| Crystal | System | Theory | Remark | Hill bulk modulus [GPa] | Hill shear modulus [GPa] |
|---|---|---|---|---|---|
| polar orthorhombic (Pca21) ZrO2 with Be on 3.12% of the cation sites and compensating vacancies on 1.56% of the O sites | stress-free, one quasi-random Zr31BeO63 cell | HSE06 | not checked against measurements; uncertain, as one strain is very soft | 190 | 91 |
| tetragonal (P42/nmc) ZrO2 with Si on 3.12% of the cation sites | stress-free, one quasi-random Zr31SiO64 cell | r2SCAN+rVV10 | not checked against measurements | 193 | 67 |
| polar o-HfO2 with 6.25% of the cations replaced by Ba and 3.12% of the O sites left vacant as compensation | stress-free, one quasi-random Hf30Ba2O62 cell | HSE06 | not checked against measurements | 182 | 98 |
| In,Ta-codoped polar orthorhombic HfO2 (Pca2₁) with 3.12% In and 3.12% Ta on the cation sites | stress-free, one quasi-random Hf30InTaO64 cell | r2SCAN+rVV10 | not checked against measurements | 226 | 119 |
| polar Pca21 ZrO2 containing 12.5 Y atoms per 100 cation sites and 3.12 compensating vacancies per 100 O sites (dopants successively filling adjacent cation sheets normal to [001]) | stress-free, Zr28Y4O62 cell | PBEsol | not checked against measurements; the polar phase is strongly distorted | 197 | 82 |
| HfO2:Ce (Pca2₁, Ce on 37.5% of cation sites) | stress-free, one quasi-random Hf20Ce12O64 cell | r2SCAN | not checked against measurements; the polar phase is strongly distorted | 193 | 83 |
| tetragonal HfO2 (P42/nmc) whose cation sites are 6.25% Gd and 3.12% Ti and whose O sites are 1.56% vacant for charge compensation | stress-free, one quasi-random Hf29Gd2TiO63 cell | r2SCAN+rVV10 | not checked against measurements | 206 | 53 |
| polar o-Hf0.5Zr0.5O2 with 18.8% of the cations replaced by Ga and 4.69% of the O sites left vacant as compensation | stress-free, one quasi-random Hf13Zr13Ga6O61 cell | r2SCAN+rVV10 | not checked against measurements | 178 | 83 |